According to r2SCAN+rVV10, a (0001)-oriented rhombohedral PdAlTe2 surface [No. 166] has a work function Φ of 4.8 eV.
According to r2SCAN meta-GGA, a (120)-oriented orthorhombic Nb6CoGa3 surface [No. 38] has a work function Φ of 4.2 eV.